Compound & Space group & System & Method & Remark & Change in net magnetic moment per vacancy [μ_B] \\
\hline
tungsten monosulfide (WS) & No. 176 & neutral V$_{\mathrm{S}}$ & r2SCAN+D4 & - & 0.00 \\
Li$_7$BiS$_2$ & No. 109 & neutral V$_{\mathrm{S}}$ & r2SCAN+rVV10 & - & 0.00 \\
Ca$_3$CuAu$_6$Ge$_4$ & No. 44 & neutral V$_{\mathrm{Cu}}$ & r²SCAN & - & 0.00 \\
FeIr$_2$ & No. 71 & neutral V$_{\mathrm{Ir}}$ & r²SCAN & - & 0.79 \\
UZr$_2$C$_3$ & No. 70 & neutral V$_{\mathrm{C}}$ & r²SCAN & - & 2.57 \\
Ga$_2$Ir$_3$Se$_4$ & No. 14 & neutral V$_{\mathrm{Ga}}$ & r²SCAN & - & 0.00 \\
IrHgIn$_2$ & No. 136 & neutral V$_{\mathrm{Hg}}$ & r2SCAN+rVV10 & - & 0.00 \\
LiY$_2$AsO$_6$ & No. 14 & neutral V$_{\mathrm{O}}$ & r²SCAN & - & 0.00 \\
Ni9MnO10 & C2/m & neutral Ni vacancy & r2SCAN+U & - & 0.00 \\
Mg$_2$CoN$_2$ & No. 67 & neutral V$_{\mathrm{Mg}}$ & r2SCAN+rVV10 & - & 1.5 \\
Ag$_{15}$Cd$_4$O$_{20}$ & No. 146 & neutral V$_{\mathrm{O}}$ & r²SCAN & - & 0.00 \\
PrLuO3 & Pnma & neutral Lu vacancy & r²SCAN & 4f moments left out & 1 \\